Crystal	Functional	Remark	Hf-C distance in the transition state (breaking bond) [Å]	Magnitude of the transition state's imaginary frequency (rigid slab) [cm-1]	Net Bader charge on the adsorbate in the transition state [e]	Zero-point correction to the forward barrier [eV]
Hf(CH2)_ads → Hf_ads + CH2_ads on Hf/N-terminated HfN(100)	rev-vdW-DF2	the program warned about an electronic state	4.89	85	-0.63	0.01